First-principles data

Crystal & System & Method & Lattice parameter a [angstrom] & b lattice parameter [angstrom] & Cell parameter along the c axis [angstrom] & Cell volume per formula unit [Å3] \\
\hline
perovskite NdInO3 & stress-free, space group Pnma, pseudocubic axes a ≤ b ≤ c & PBEsol & 4.074 & 4.079 & 4.079 & 67.70 \\